Ba2Cu2ThS5 (C2/m) by r²SCAN => density 5.49 g/cm³, energy above competing phases -45 meV/atom, cohesive energy 5.06 eV/atom
Th2Zn2Te (R-3m) by r2SCAN+rVV10 => plasma frequency along a 1.73 eV, plasma frequency along b 1.73 eV, plasma frequency along c 2.10 eV, highest plasma frequency of any direction 2.10 eV